Relaxed structures from a DFT study of Re at the coincidence interface of Cu(111) with bcc Ta(110)

They can include metastable forms and reference structures, such as a clean host or a free molecule. Learned potentials proposed many of the starting structures, and made any amorphous part.

A periodic cell (Cu97ReTa40), relaxed in r2SCAN with the first 24 atoms held:
138
Lattice="7.5846 4.379 0 -2.5282 8.7579 0 0.9129 1.7468 23.9855" pbc="T T T"
Ta 0.338 3.872 20.048
Ta 3.619 4.77 20.002
Ta 6.896 5.652 20.015
Ta 4.634 7.392 20.05
Ta -0.975 8.268 20.037
Ta 0.043 10.903 19.997
Ta 3.338 11.817 20.033
Ta 1.357 6.507 20.109
Ta 2.33 9.189 20.098
Ta 5.619 10.016 20.083
Cu 1.108 2.26 22.237
Cu 2.27 4.449 22.222
Cu 5.094 4.63 22.236
Cu 1.385 11.192 22.22
Cu 3.554 6.615 22.31
Cu 6.22 6.824 22.319
Cu 0.084 9.008 22.298
Cu 5.026 13.202 22.303
Cu 4.904 8.844 22.408
Cu 3.815 10.988 22.425
Cu 6.289 11.154 22.401
Cu 7.389 9.021 22.455
Cu 1.112 6.769 22.619
Cu 2.482 8.844 22.604
Cu 2.814 2.072 0.335
Cu 0.258 2.026 0.406
Cu 4.072 4.231 0.396
Cu 6.596 4.218 0.39
Cu -0.962 8.654 0.375
Cu 2.814 10.796 0.414
Cu 1.526 4.191 0.496
Cu 5.318 6.402 0.503
Cu 1.539 8.633 0.503
Cu 4.084 8.579 0.506
Cu 5.36 10.823 0.451
Cu -1.02 4.222 0.591
Cu 0.255 6.444 0.6
Cu 2.812 6.364 0.551
Cu 1.569 1.313 2.461
Cu 2.831 3.486 2.487
Cu 5.356 3.487 2.477
Cu 6.62 5.669 2.496
Cu 4.07 10.047 2.512
Cu 1.548 10.071 2.505
Cu 5.355 12.256 2.484
Cu 0.282 3.469 2.552
Cu -1.013 5.672 2.598
Cu 1.53 5.655 2.585
Cu 4.075 5.654 2.551
Cu 5.313 7.843 2.589
Cu 0.266 7.881 2.568
Cu 2.786 7.854 2.556
Cu 0.311 0.555 4.541
Cu 4.09 11.485 4.547
Cu 1.573 2.748 4.556
Cu 4.097 2.748 4.556
Cu 0.263 4.917 4.631
Cu 2.811 4.925 4.601
Cu 5.358 4.929 4.554
Cu -0.997 7.112 4.629
Cu 1.523 7.105 4.631
Cu 4.041 7.108 4.62
Cu 6.602 7.114 4.592
Cu 0.287 9.316 4.588
Cu 2.802 9.295 4.591
Cu 5.31 9.289 4.643
Cu 0.319 2.012 6.593
Cu 2.841 2.006 6.622
Cu 4.093 4.196 6.611
Cu 5.325 6.384 6.621
Cu 2.828 10.72 6.614
Cu 4.105 12.916 6.576
Cu 1.545 4.198 6.651
Cu 0.264 6.357 6.712
Cu 2.783 6.363 6.705
Cu 1.542 8.533 6.67
Cu 4.045 8.537 6.723
Cu -0.97 8.557 6.662
Cu 6.591 8.556 6.693
Cu 5.328 10.72 6.703
Cu 2.815 3.489 8.649
Cu 2.82 12.145 8.604
Cu 0.31 3.464 8.731
Re 6.628 5.626 8.651
Cu 4.075 5.659 8.718
Cu 1.564 9.944 8.662
Cu -0.953 10.033 8.673
Cu 5.331 12.155 8.738
Cu -0.973 5.62 8.802
Cu 1.546 5.628 8.821
Cu 0.287 7.791 8.768
Cu 5.351 7.845 8.787
Cu 4.057 9.968 8.815
Cu 2.806 7.784 8.866
Cu 5.37 4.734 10.647
Cu 1.5 11.419 10.564
Cu 0.172 9.332 10.728
Cu 1.637 2.784 10.795
Cu 6.709 6.966 10.821
Cu 5.324 13.604 10.801
Cu 0.289 4.799 10.918
Cu 2.976 4.98 10.878
Cu -1.046 7.137 10.855
Cu 4.253 7.137 10.95
Cu 5.397 9.329 10.927
Cu 3.942 11.349 10.905
Cu 1.439 6.991 10.98
Cu 2.635 9.176 10.974
Ta 0.904 1.747 13.121
Ta 5.287 5.332 13.105
Ta 0.731 8.74 13.146
Ta 1.765 11.402 13.076
Ta 1.912 4.362 13.154
Ta -0.299 6.143 13.183
Ta 2.949 6.989 13.197
Ta 6.248 7.95 13.187
Ta 3.972 9.62 13.19
Ta 5.003 12.248 13.156
Ta 3.608 4.801 15.409
Ta 6.893 5.695 15.42
Ta -0.946 8.307 15.431
Ta 0.071 10.93 15.382
Ta 3.347 11.824 15.423
Ta 0.324 3.937 15.457
Ta 1.333 6.558 15.481
Ta 4.604 7.43 15.47
Ta 2.34 9.188 15.47
Ta 5.618 10.065 15.474
Ta 0.957 1.722 17.721
Ta 1.967 4.356 17.74
Ta 5.243 5.228 17.723
Ta 1.7 11.356 17.72
Ta 4.997 12.235 17.747
Ta -0.31 6.094 17.8
Ta 2.964 6.987 17.788
Ta 6.258 7.852 17.769
Ta 0.697 8.726 17.771
Ta 3.975 9.614 17.793

A slab (Cu98ReTa40), relaxed in r2SCAN with the first 24 atoms held:
139
Lattice="7.5846 4.379 0 -2.5282 8.7579 0 0 0 34.55" pbc="T T F"
Ta 2.571 2.145 13.294
Ta 0.338 3.872 13.345
Ta 3.619 4.77 13.299
Ta 6.896 5.652 13.312
Ta 4.634 7.392 13.348
Ta -0.975 8.268 13.334
Ta 3.338 11.817 13.331
Ta 1.357 6.507 13.406
Ta 2.33 9.189 13.396
Ta 5.619 10.016 13.38
Cu 1.108 2.26 15.534
Cu 3.913 2.434 15.518
Cu 2.27 4.449 15.52
Cu 5.094 4.63 15.534
Cu 7.554 4.444 15.601
Cu 3.554 6.615 15.607
Cu 6.22 6.824 15.617
Cu 0.084 9.008 15.596
Cu -1.296 6.775 15.698
Cu 4.904 8.844 15.705
Cu 3.815 10.988 15.722
Cu -0.196 4.642 15.753
Cu 1.112 6.769 15.916
Cu 2.482 8.844 15.901
Re 5.627 10.027 4.879
Ta 0.983 1.721 6.435
Ta 5.213 5.198 6.436
Ta 6.249 7.864 6.361
Ta 5.005 12.191 6.36
Ta 4.211 2.621 6.457
Ta 1.985 4.298 6.457
Ta 2.95 6.887 6.476
Ta 0.717 8.79 6.475
Ta -0.23 6.124 6.566
Ta 3.899 9.552 6.566
Ta 6.89 5.65 8.628
Ta 2.595 2.149 8.702
Ta 0.306 3.893 8.7
Ta 3.601 4.77 8.703
Ta 4.613 7.397 8.702
Ta -0.944 8.279 8.7
Ta 3.362 11.785 8.697
Ta 1.364 6.529 8.793
Ta 2.304 9.146 8.791
Ta 5.627 10.027 8.825
Ta 0.951 1.707 11.007
Ta 4.237 2.588 11.029
Ta 1.957 4.334 11.032
Ta 5.245 5.213 11.009
Ta 5 12.215 11.045
Ta -0.314 6.072 11.091
Ta 2.975 6.97 11.074
Ta 6.254 7.839 11.054
Ta 0.694 8.708 11.073
Ta 3.984 9.602 11.083
Cu 3.726 3.845 17.625
Cu -0.077 1.616 17.683
Cu 2.477 1.67 17.66
Cu 1.169 3.799 17.704
Cu 6.255 3.814 17.702
Cu 4.982 6.002 17.691
Cu -1.311 8.219 17.736
Cu 2.442 5.966 17.79
Cu 3.727 8.14 17.84
Cu 6.231 8.174 17.793
Cu 2.456 10.407 17.786
Cu 5 10.359 17.796
Cu -0.107 5.996 17.875
Cu 1.17 8.217 17.88
Cu 1.205 0.915 19.778
Cu -0.061 3.08 19.809
Cu 2.472 3.103 19.763
Cu 4.986 3.108 19.794
Cu 3.734 5.274 19.797
Cu 6.261 5.281 19.781
Cu 1.182 9.681 19.844
Cu 3.708 9.651 19.847
Cu 4.982 11.852 19.806
Cu -1.355 5.257 19.877
Cu 1.19 5.26 19.851
Cu 2.446 7.45 19.873
Cu 4.988 7.445 19.851
Cu -0.093 7.468 19.877
Cu 1.205 2.37 21.862
Cu 3.723 2.379 21.875
Cu -0.075 4.545 21.907
Cu 2.464 4.553 21.878
Cu 4.994 4.561 21.869
Cu 7.52 4.56 21.862
Cu -1.352 6.74 21.908
Cu 1.181 6.735 21.917
Cu 3.718 6.734 21.903
Cu 6.257 6.74 21.886
Cu -0.079 8.94 21.896
Cu 2.445 8.932 21.907
Cu 4.97 8.923 21.913
Cu 3.717 11.127 21.881
Cu -0.064 1.632 23.941
Cu 2.459 1.636 23.947
Cu 3.726 3.824 23.946
Cu 6.253 3.823 23.941
Cu 1.197 3.818 23.95
Cu -0.081 6.005 23.969
Cu 2.454 6.004 23.961
Cu 4.988 6.008 23.953
Cu -1.34 8.201 23.955
Cu 1.184 8.198 23.966
Cu 3.712 8.193 23.967
Cu 6.244 8.194 23.963
Cu 2.453 10.392 23.953
Cu 4.975 10.386 23.963
Cu 1.192 0.906 26.008
Cu -0.073 3.092 26.01
Cu 2.457 3.095 26.009
Cu 4.985 3.096 26.008
Cu -1.344 5.28 26.022
Cu 1.187 5.281 26.017
Cu 3.719 5.283 26.014
Cu 6.25 5.284 26.006
Cu -0.079 7.471 26.021
Cu 2.448 7.47 26.021
Cu 4.979 7.47 26.019
Cu 1.189 9.663 26.015
Cu 3.713 9.66 26.018
Cu 4.98 11.851 26.012
Cu 1.19 2.367 28.05
Cu 3.718 2.367 28.052
Cu -0.077 4.554 28.058
Cu 2.453 4.555 28.055
Cu 4.983 4.557 28.051
Cu 7.51 4.557 28.051
Cu -1.342 6.745 28.061
Cu 1.186 6.744 28.062
Cu 3.715 6.744 28.06
Cu 6.246 6.745 28.053
Cu -0.076 8.935 28.057
Cu 2.451 8.934 28.061
Cu 4.978 8.934 28.062
Cu 3.716 11.125 28.056

A slab (Cu97ReTa40), relaxed in r2SCAN with the first 24 atoms held:
138
Lattice="7.5846 4.379 0 -2.5282 8.7579 0 0 0 34.55" pbc="T T F"
Ta 2.571 2.145 13.294
Ta 0.338 3.872 13.345
Ta 3.619 4.77 13.299
Ta 6.896 5.652 13.312
Ta 4.634 7.392 13.348
Ta -0.975 8.268 13.334
Ta 3.338 11.817 13.331
Ta 1.357 6.507 13.406
Ta 2.33 9.189 13.396
Ta 5.619 10.016 13.38
Cu 1.108 2.26 15.534
Cu 3.913 2.434 15.518
Cu 2.27 4.449 15.52
Cu 5.094 4.63 15.534
Cu 7.554 4.444 15.601
Cu 3.554 6.615 15.607
Cu 6.22 6.824 15.617
Cu 0.084 9.008 15.596
Cu -1.296 6.775 15.698
Cu 4.904 8.844 15.705
Cu 3.815 10.988 15.722
Cu -0.196 4.642 15.753
Cu 1.112 6.769 15.916
Cu 2.482 8.844 15.901
Ta 0.951 1.711 6.494
Ta 4.236 2.575 6.498
Ta 1.96 4.341 6.499
Ta 5.246 5.205 6.494
Ta -0.32 6.086 6.51
Ta 2.973 6.965 6.51
Ta 6.254 7.838 6.504
Ta 0.695 8.709 6.508
Ta 3.988 9.59 6.513
Ta 5.001 12.217 6.502
Ta 2.592 2.145 8.712
Ta 0.313 3.9 8.726
Ta 3.603 4.774 8.712
Ta 6.891 5.649 8.712
Ta 1.326 6.525 8.745
Ta 4.612 7.403 8.735
Ta -0.944 8.273 8.732
Ta 2.341 9.149 8.744
Ta 5.627 10.027 8.745
Ta 3.355 11.776 8.722
Ta 0.955 1.706 11.03
Ta 4.231 2.58 11.037
Ta 1.963 4.342 11.04
Ta 5.242 5.212 11.033
Ta -0.312 6.076 11.095
Ta 2.966 6.973 11.077
Ta 6.253 7.835 11.065
Ta 0.701 8.706 11.076
Ta 3.981 9.598 11.087
Ta 5.003 12.217 11.054
Cu 3.724 3.843 17.626
Cu -0.077 1.615 17.684
Cu 2.475 1.671 17.66
Cu 1.167 3.799 17.704
Cu 6.254 3.816 17.701
Cu 4.981 6 17.692
Cu -1.311 8.218 17.736
Cu 2.444 5.965 17.787
Cu 3.726 8.139 17.841
Cu 6.23 8.174 17.793
Cu 2.457 10.405 17.784
Cu 4.999 10.359 17.798
Cu -0.109 5.996 17.876
Cu 1.171 8.217 17.882
Cu 1.202 0.915 19.781
Cu -0.065 3.082 19.809
Cu 2.468 3.105 19.765
Cu 4.985 3.108 19.79
Cu 1.19 5.262 19.847
Cu 3.733 5.275 19.799
Cu 6.259 5.284 19.783
Cu 4.986 7.446 19.849
Cu 1.177 9.685 19.84
Cu 3.707 9.651 19.846
Cu 4.979 11.853 19.807
Cu -1.356 5.26 19.88
Cu 2.444 7.45 19.873
Cu -0.094 7.469 19.88
Cu 1.198 2.371 21.864
Cu 3.717 2.378 21.873
Cu -0.075 4.547 21.905
Cu 2.463 4.553 21.88
Cu 4.993 4.558 21.868
Cu 7.513 4.559 21.868
Cu -1.354 6.741 21.913
Cu 1.181 6.734 21.918
Cu 3.716 6.734 21.904
Cu 6.253 6.741 21.89
Cu -0.084 8.941 21.897
Cu 2.439 8.931 21.902
Cu 4.968 8.922 21.914
Cu 3.711 11.121 21.882
Cu -0.064 1.634 23.944
Cu 1.197 3.825 23.95
Cu 3.72 3.819 23.94
Cu 6.249 3.817 23.943
Cu 2.443 10.392 23.95
Cu 2.448 1.636 23.95
Cu -0.082 6.014 23.97
Cu 2.448 6.005 23.962
Cu 4.984 6 23.961
Cu -1.348 8.204 23.962
Cu 1.175 8.202 23.963
Cu 3.704 8.197 23.966
Cu 6.245 8.199 23.967
Cu 4.972 10.391 23.964
Cu 1.189 0.901 26.02
Cu -0.048 3.093 26.026
Cu 2.454 3.087 26.008
Cu 4.978 3.103 26.006
Cu -1.331 5.308 26.036
Cu 1.184 5.286 26.019
Cu 3.694 5.261 26.025
Cu 6.264 5.264 26.02
Cu -0.087 7.486 26.024
Cu 2.415 7.473 26.031
Cu 1.178 9.673 26.016
Cu 3.696 9.689 26.027
Cu 4.978 11.847 26.022
Re 4.974 7.472 26.107
Cu 1.205 2.361 28.071
Cu 3.718 2.368 28.059
Cu 2.432 4.547 28.065
Cu 4.976 4.543 28.062
Cu -0.072 4.563 28.079
Cu 7.524 4.555 28.074
Cu 1.164 6.738 28.076
Cu 3.681 6.73 28.133
Cu 6.269 6.731 28.13
Cu -1.348 6.764 28.083
Cu -0.074 8.936 28.073
Cu 2.437 8.946 28.07
Cu 4.972 8.965 28.134
Cu 3.713 11.148 28.072

A slab (Cu97ReTa40), relaxed in r2SCAN with the first 24 atoms held:
138
Lattice="7.5846 4.379 0 -2.5282 8.7579 0 0 0 34.55" pbc="T T F"
Ta 2.571 2.145 13.294
Ta 0.338 3.872 13.345
Ta 3.619 4.77 13.299
Ta 6.896 5.652 13.312
Ta 4.634 7.392 13.348
Ta -0.975 8.268 13.334
Ta 3.338 11.817 13.331
Ta 1.357 6.507 13.406
Ta 2.33 9.189 13.396
Ta 5.619 10.016 13.38
Cu 1.108 2.26 15.534
Cu 3.913 2.434 15.518
Cu 2.27 4.449 15.52
Cu 5.094 4.63 15.534
Cu 7.554 4.444 15.601
Cu 3.554 6.615 15.607
Cu 6.22 6.824 15.617
Cu 0.084 9.008 15.596
Cu -1.296 6.775 15.698
Cu 4.904 8.844 15.705
Cu 3.815 10.988 15.722
Cu -0.196 4.642 15.753
Cu 1.112 6.769 15.916
Cu 2.482 8.844 15.901
Re 2.344 9.148 4.878
Ta 4.244 2.55 6.355
Ta 1.932 4.33 6.44
Ta 5.274 5.217 6.438
Ta 2.965 6.99 6.364
Ta 0.929 1.754 6.455
Ta -0.345 6.004 6.482
Ta 6.279 7.792 6.463
Ta 5.025 12.296 6.473
Ta 0.609 8.669 6.559
Ta 4.074 9.628 6.564
Ta 3.603 4.774 8.629
Ta 2.6 2.15 8.686
Ta 0.312 3.895 8.715
Ta 6.893 5.652 8.703
Ta 1.326 6.519 8.711
Ta 4.607 7.394 8.708
Ta 3.355 11.781 8.69
Ta -0.98 8.267 8.783
Ta 2.342 9.149 8.825
Ta 5.663 10.029 8.795
Ta 0.96 1.713 11.023
Ta 4.232 2.577 11.027
Ta 1.967 4.34 11.016
Ta 5.236 5.214 11.01
Ta -0.302 6.074 11.091
Ta 2.966 6.975 11.065
Ta 6.249 7.828 11.056
Ta 0.702 8.71 11.073
Ta 3.98 9.591 11.084
Ta 4.991 12.219 11.053
Cu 3.726 3.844 17.625
Cu -0.077 1.614 17.684
Cu 2.477 1.67 17.659
Cu 1.169 3.798 17.704
Cu 6.255 3.814 17.702
Cu 4.982 6.002 17.689
Cu -1.311 8.219 17.736
Cu 2.443 5.966 17.789
Cu 3.727 8.141 17.841
Cu 6.232 8.174 17.792
Cu 2.456 10.407 17.787
Cu 5 10.359 17.796
Cu -0.107 5.995 17.876
Cu 1.171 8.216 17.882
Cu 1.205 0.914 19.778
Cu -0.061 3.08 19.806
Cu 2.474 3.103 19.762
Cu 4.987 3.107 19.797
Cu 1.192 5.26 19.849
Cu 3.737 5.275 19.796
Cu 6.261 5.281 19.782
Cu 4.988 7.446 19.85
Cu 1.181 9.681 19.845
Cu 3.707 9.652 19.85
Cu 4.982 11.851 19.807
Cu -1.355 5.257 19.877
Cu -0.094 7.467 19.877
Cu 2.446 7.45 19.874
Cu 1.206 2.367 21.859
Cu 3.725 2.376 21.879
Cu -0.073 4.543 21.901
Cu 2.469 4.551 21.875
Cu 4.996 4.56 21.872
Cu 7.519 4.557 21.863
Cu -1.353 6.736 21.91
Cu 1.182 6.733 21.916
Cu 3.721 6.736 21.901
Cu 6.259 6.74 21.881
Cu -0.08 8.936 21.895
Cu 2.444 8.932 21.909
Cu 4.971 8.924 21.914
Cu 3.717 11.126 21.889
Cu -0.065 1.63 23.934
Cu 2.459 1.631 23.945
Cu 1.202 3.817 23.941
Cu 3.732 3.82 23.945
Cu 6.252 3.82 23.952
Cu -0.082 6 23.963
Cu 2.458 6.004 23.955
Cu 4.991 6.01 23.95
Cu -1.346 8.194 23.954
Cu 1.181 8.195 23.964
Cu 3.711 8.2 23.967
Cu 6.247 8.195 23.958
Cu 2.455 10.391 23.964
Cu 4.971 10.386 23.976
Cu 1.193 0.9 25.995
Cu -0.068 3.093 25.997
Cu 2.461 3.094 25.997
Cu 5.004 3.086 26.041
Cu -1.352 5.284 26.019
Cu 1.189 5.282 26.006
Cu 3.72 5.279 26.001
Cu 6.252 5.276 26.004
Cu -0.083 7.471 26.008
Cu 2.452 7.469 26.011
Cu 4.978 7.473 26.005
Cu 1.198 9.666 26.013
Cu 4.959 11.84 26.049
Cu 3.713 9.684 26.056
Cu 1.189 2.375 28.046
Cu 3.697 2.363 28.019
Cu -0.075 4.553 28.049
Cu 2.457 4.553 28.045
Cu 4.973 4.579 28.017
Cu 7.524 4.579 28.018
Cu -1.317 6.744 28.027
Cu 6.25 6.741 28.049
Cu 2.436 8.911 28.03
Cu 4.993 8.911 28.029
Cu 1.191 6.735 28.059
Cu 3.713 6.749 28.056
Cu -0.077 8.933 28.052
